With r2SCAN+rVV10, we obtain for Y2Ti2Cu2O [I4/mmm] (partner: Mg(0001)) a work of adhesion to Mg(0001) by r2SCAN+rVV10 of 1.30 J/m², a wetting ratio with Mg(0001) by r2SCAN+rVV10 of 0.91 and an energy of the interface with Mg(0001) by r2SCAN+rVV10 of 0.65 J/m².
With r2SCAN+rVV10, we obtain for the cubic ZnS(110)/LaRhO3(100) interface a work of separation of 1.66 J/m², a shortest distance across of 2.05 Å and an interface dipole of 0.362 eV.
Calculations on the Si1−xGex (x = 0.28125)/Si heterojunction (substrate: Si0.875Ge0.125(001)) with HSE06 with spin–orbit coupling yield an electron barrier from the first layer into the second of -0.167 eV, a hole barrier from the first layer into the second of 0.239 eV, a computed first layer's gap of 0.975 eV and a computed second layer's gap of 1.05 eV.
With r2SCAN+rVV10 with HSE06 band edges, we obtain for a film of MgI2(0001) on SbI3(0001) a valence offset (film less substrate) of -0.508 eV and a conduction offset (film less substrate) of 1.44 eV.
Calculations on the Cu(100)/Cu3Au(100) interface, coincidence cell 3 with r2SCAN+rVV10 yield a work of separation of 4.20 J/m², a shortest distance across of 2.49 Å and a contact potential of -0.0765 eV.
With a dielectric-dependent hybrid with spin–orbit coupling, we obtain for the AgTaO3/SrZrO3 heterojunction (substrate: NdScO3(001)) a hole barrier from the first layer into the second of 1.13 eV, a computed first layer's gap of 3.19 eV and a computed second layer's gap of 5.88 eV.
Calculations on the ZnTe(111)A/CaMg2As2(0001) interface, coincidence cell 3 with r2SCAN+rVV10 yield a work of separation of 0.957 J/m², a shortest distance across of 2.60 Å and an interface dipole of 0.774 eV.
Calculations on PdInSn(1 1 3) surface [Fmmm] with r²SCAN yield a surface energy of 0.73 J/m2.
With r2SCAN+rVV10 with HSE06 band edges, we obtain for a film of PbF2(111) on PbBi2S4(100), coincidence cell 2 a valence offset (film less substrate) of -2.07 eV and a conduction offset (film less substrate) of 2.08 eV.
Measurements on Gd on Si find a Schottky barrier for electrons of 0.37 eV (n-type Si, contact is silicide formed by reaction of the metal). With r2SCAN with HSE06 band edges, we obtain for the Gd/Si(110) contact (remark: 4f levels left out) an electron barrier of 0.401 eV and a hole barrier of 0.718 eV.
Calculations on the TiSe2(0001)/MgI2(0001) interface with r2SCAN+rVV10 yield a shortest distance across of 3.67 Å and an interface dipole of 0.194 eV.
With r2SCAN+rVV10 with HSE06 band edges, we obtain for a film of SnF4(001) on SiC(110) (F-43m) a valence offset (film less substrate) of -4.13 eV and a conduction offset (film less substrate) of -0.806 eV.
Calculations on the InAs(110)/SrBiO3(10-1) interface with r2SCAN+rVV10 yield a work of separation of 1.57 J/m², a shortest distance across of 1.78 Å and an interface dipole of 0.790 eV.
With r²SCAN, we obtain for TaNiAl [Cmcm] a bulk modulus of 202 GPa.
Calculations on the RuO2(110)/WS2 monolayer contact with r2SCAN+rVV10 with HSE06 band edges (remark: this method failed a lab check: a barrier's change between two contacts, against spectra) yield an electron barrier of 1.49 eV and a hole barrier of 0.572 eV.
Calculations on P21/m ZrS3(001) on P2/c ScTaO4(110) with r2SCAN+rVV10 with HSE06 band edges yield a valence offset (film less substrate) of 0.649 eV and a conduction offset (film less substrate) of -3.18 eV.